Calculated properties

Q: What does r2SCAN give for PtNi<sub>3</sub>Cu<sub>2</sub>Al<sub>4</sub> (P3m1)?
A: The lattice constant a is 4.012 Å and the cell parameter along the c axis is 9.825 Å.